Mg2SnGeN4 [I-4] | GGA-PBEsol | mean atomic volume 12.8 Å3/atom
Ta3TiW4 [P4/mmm, tetragonal] | HSE | mean atomic volume 16.5 Å3/atom